DFT results

Task: estimate the r2SCAN meta-GGA result for the (010) surface of Ti2N2O (Cc) (5.1 Å film).
Answer: ionization potential 6.09 eV